Computed values

HSE06 run on c-BN, C_N-C_B complex, charge +1, spin 1/2, about Cs symmetry, nucleus: B with 3 N at 1.53 to 1.54 Å and 1 C at 1.72 Å, 1.72 Å from the atom with the most spin (remark: in a test radical the isotropic part was over 25% off the all-electron value) finished: ¹¹B Fermi contact term A_iso = 3.92 MHz, dipolar hyperfine coupling T of ¹¹B (A∥ = a_iso + 2T) = 12.0 MHz